Calculated properties

| Formula | Space group | System | Method | Result |
|---|---|---|---|---|
| BiLa4Mg4O2P3 | Amm2 | - | r2SCAN+D3(BJ)-ATM | volume 20 A^3/atom |
| Ta5Cu | C2/m | - | GGA-PBEsol | density of states within about 0.2 eV of the Fermi energy 0.836 states/eV per atom |
| BBe2F2KO3 | R32 | - | r2SCAN meta-GGA | formation enthalpy -3.1 eV atom⁻¹ |
| LaSc2O4 | Cmcm | - | GGA-PBEsol | formation enthalpy -3.4 eV atom⁻¹ |
| Al4As3Na4P | P1 | - | r2SCAN meta-GGA | formation enthalpy -0.6 eV atom⁻¹ |
| As3B6PSb2 | P3m1 | - | GAM | polycrystalline transverse sound velocity 4.780 km s⁻¹; Debye temperature from elastic constants 636.4 K |
| AgAl4Ba2Pd3 | P-4m2 | - | GGA-PBEsol | density of states within about 0.2 eV of the Fermi energy 0.650 states/eV per atom |
| Ba6CuMg | I4/mmm | - | HSE06 hybrid DFT | density of states within about 0.2 eV of the Fermi energy 1.152 states/eV per atom; Voigt–Reuss–Hill shear modulus 7.65 GPa; Young's modulus (Voigt–Reuss–Hill average) 18.58 GPa; elastic modulus C11 18.97 GPa; elastic modulus C12 8.08 GPa; elastic modulus C13 6.35 GPa |
| Ag4CoY5 | P4/mmm | - | PBEsol+DMFT | largest lasting magnetic moment of any d shell in the paramagnetic regime 0.693 μ_B; maximum instantaneous local moment of a d shell 1.574 μ_B; quasiparticle mass enhancement factor m*/mb 1.454 |
| MgSiO3 post-perovskite | Cmcm | +2.4% uniaxial strain along [100], other dimensions held | HSE06 hybrid DFT | electron band mass 0.38 m_e |
| K2LiSb | Cmcm | - | optB86b-vdW | volume 35 A^3/atom |
| SbSO | I4/mmm | - | SevenNet-l3i5 (machine-learned potential) | volume 18 A^3/atom |